Crystal	System	Theory	Remark	E<sub>seg</sub> at the most stable site (reference: most stable site in bulk Mo, negative = bound) [eV]
N at the Σ = 5 (310)[001] symmetric tilt grain boundary in bcc Mo	1.27 solute atoms/nm²	DFT-r2SCAN	this method missed its lab check	-1.88